Computed values

When the (11-20) face of Na2ThF6 (space group P-31m) (11.3-Å-thick slab) is calculated with DFT-HSE06, the calculated lowest direct band-gap energy E_dir is 8.186 eV.
When the (001) surface of Ti4NiAl7 (space group Immm) (6.0 Å film) is calculated with DFT-PBEsol, the D(E) averaged from about 0.2 eV below to about 0.2 eV above E_F is 0.919 states/eV per atom.
When a thin film exposing the (110) face of SrMgLaIn (thickness of about 14 Å, with substitution of the outermost In by Cd) is calculated with DFT-HSE06, the D(E) averaged from about 0.2 eV below to about 0.2 eV above E_F is 0.764 states/eV per atom.
When a sheet of Hf3SSe2Te3 (space group R3) (1 layer) is calculated with PET-OMat-S (machine-learned potential) (remark: doubtful: it includes the strain energy of another functional's geometry), the formation energy per atom is -1.12 eV/atom.